Formula  Space group  Case  Theory  Theoretical band-gap energy [eV]
cubic CsKTeCl6  F-43m  +2% [110] uniaxial strain  DFT-PBE  2.65